Cu14MgO16 (101) (P-1) by r2SCAN+U+rVV10 => surface formation energy 1.03 J/m^2